First-principles data

| crystal | symmetry | case | method | remark | formation energy [eV] |
|---|---|---|---|---|---|
| intermetallic SrMg2Y | P4/mmm, tetragonal | neutral Y_Sr defect, supercell size: 32 atoms, reference: pure elements | BEEF-vdW | doubtful: it includes the strain energy of another functional's geometry | 0.18 |
| ordered InGaS1.5Se1.5 | C2, monoclinic | neutral In_Ga defect, supercell size: 30 atoms, reference: pure elements | DFT (PBEsol) | - | -0.02 |
| Cd3Pb4SeTe6 | P-1, triclinic | neutral Te_Pb defect (next to 1 Se and 5 Te), supercell size: 28 atoms, reference: pure elements | vdW-DF3-opt1 | doubtful: it includes the strain energy of another functional's geometry | 1.26 |
| Sn3WS5Se3 | Cm, monoclinic | neutral W_i defect, supercell size: 24 atoms, reference: pure elements | MACE-MPA-0 (machine-learned potential) | - | 0.77 |
| ordered Sr4.5Ca0.5Si3 | C2/m, monoclinic | neutral v_Sr defect (site 1 of 3), supercell size: 32 atoms, reference: pure elements | HSE06 hybrid DFT | doubtful: it includes the strain energy of another functional's geometry | 1.59 |
| ordered Ga0.75Al0.25As0.5Sb0.5 | Cmm2, orthorhombic | neutral Al_As defect, supercell size: 32 atoms, reference: pure elements | HSE06 hybrid DFT | doubtful: it includes the strain energy of another functional's geometry | 2.77 |
| intermetallic Sr3Ag2Ga7 | C2/m, monoclinic | neutral v_Ga defect (7-fold site), supercell size: 36 atoms, reference: pure elements | BLYP | doubtful: it includes the strain energy of another functional's geometry | 0.42 |
| AlIn5P4As2 | Pm, monoclinic | neutral Al_P defect (site 4 of 4), supercell size: 24 atoms, reference: pure elements | SCAN | doubtful: it includes the strain energy of another functional's geometry | 2.87 |
| ordered SnS1.5Te0.5 | P3m1, trigonal | neutral v_S defect (site 4 of 6), supercell size: 48 atoms, reference: pure elements | vdW-DF2 | doubtful: it includes the strain energy of another functional's geometry | 1.05 |
| CrPtPdNi | F222 | neutral Ni vacancy, 32-atom cell, from the pure elements | SevenNet-0 (machine-learned potential) | - | 0.89 |
| calcium palladium arsenide Ca3Pd2As4 | C2/m, monoclinic | neutral Ca_Pd defect, supercell size: 36 atoms, reference: pure elements | PET-OMAD-S (machine-learned potential) | - | 0.55 |
| copper aluminum fluoride CuAlF6 | R-3, rhombohedral | neutral H_i defect, supercell size: 32 atoms, reference: pure elements | r2SCAN meta-GGA | - | -1.58 |
| scandium rhodium aluminum boride Sc2Rh5AlB2 | P4/mbm, tetragonal | neutral Rh_Al defect, supercell size: 40 atoms, reference: pure elements | PET-OMat-S (machine-learned potential) | - | 3.08 |
| ordered In0.5Al0.5As0.25Sb0.75 | Pm, monoclinic | neutral v_Sb defect (site 2 of 3), supercell size: 32 atoms, reference: pure elements | MACE-MPA-0+D3(BJ) (machine-learned potential) | - | 1.53 |
| PdGeS | Pca2_1, orthorhombic | neutral v_Ge defect, supercell size: 24 atoms, reference: pure elements | MACE-MPA-0 (machine-learned potential) | - | 2.04 |
| Al6P2As3Sb | Pmm2 | neutral As vacancy (site 2 of 3), 24-atom cell, from the pure elements | r2SCAN meta-GGA | - | 4.34 |
| ytterbium boride YbB2 | P6/mmm, hexagonal | neutral v_Yb defect, in the boron-rich limit, using a cell of 54 atoms | PET-OMat-S (machine-learned potential) | - | 2.64 |
| mercury zinc telluride HgZn5Te6 | R3, rhombohedral | neutral v_Zn defect (site 1 of 3), supercell size: 24 atoms, reference: pure elements | r2SCAN+D3(BJ) | - | 2.55 |
| HfSn3O8 | Cm | neutral O vacancy (site 8 of 8), 36-atom cell, from the pure elements | SevenNet-l3i5+D3(BJ) (machine-learned potential) | - | 4.83 |
| lanthanum iridium rhodium germanide La2Ir3RhGe4 | P-4m2, tetragonal | neutral Ir_Ge defect (site 3 of 3), supercell size: 30 atoms, reference: pure elements | SevenNet-l3i5 (machine-learned potential) | - | 2.47 |
| intermetallic NbAuAl | I4mm, tetragonal | neutral v_Au defect, supercell size: 27 atoms, reference: pure elements | TM | doubtful: it includes the strain energy of another functional's geometry | 1.55 |
| ordered In2.5Ga0.5S4 | I-4, tetragonal | neutral In_i defect, supercell size: 28 atoms, reference: pure elements | PET-MAD-S 1.6 (machine-learned potential) | - | 1.44 |
| In2GaAlSb4 | Pm | neutral Sb vacancy (site 7 of 8), 32-atom cell, from the pure elements | HSE06 hybrid DFT | doubtful: it includes the strain energy of another functional's geometry | 2.66 |
| intermetallic PdAu12Ag3 | P4/mmm, tetragonal | neutral Ag_Au defect (site 4 of 5), supercell size: 32 atoms, reference: pure elements | HSE06 hybrid DFT | doubtful: it includes the strain energy of another functional's geometry | -0.10 |
| AgCu2 | I4/mmm | neutral Cu vacancy, 27-atom cell, Cu-rich | OFR2 | doubtful: it includes the strain energy of another functional's geometry | 0.83 |
| tungsten titanium molybdenum sulfide W2TiMoS8 | Pmm2, orthorhombic | neutral v_S defect (next to 1 Mo and 2 W), supercell size: 24 atoms, reference: pure elements | r2SCAN+D3(BJ) | - | 3.70 |
| Ba2SrAu | P4/mmm | neutral Au interstitial, 32-atom cell, from the pure elements | SevenNet-0 (machine-learned potential) | - | -1.55 |
| Zn2MgSSe2 | I-4m2, tetragonal | neutral S_Mg defect, supercell size: 54 atoms, reference: pure elements | r2SCAN+D3(BJ)-ATM+SOC | doubtful: it includes the strain energy of another functional's geometry | 4.68 |
| MoPd4 | I4/m | neutral Mo-on-Pd antisite, 30-atom cell, Mo-rich | r2SCAN+D3(BJ) | - | 0.51 |
| lanthanum copper palladium antimonide LaCuPdSb2 | P4/nmm, tetragonal | neutral B_i defect, supercell size: 40 atoms, reference: pure elements | optB88-vdW | doubtful: it includes the strain energy of another functional's geometry | 2.57 |
| intermetallic Y2TaPd9 | P4/mmm, tetragonal | neutral Ta_Pd defect (site 4 of 4), supercell size: 24 atoms, reference: pure elements | r2SCAN meta-GGA | - | 2.35 |
| yttrium boride YB | Cmcm, orthorhombic | neutral v_Y defect, in the boron-rich limit, using a cell of 36 atoms | r2SCAN meta-GGA | - | 1.75 |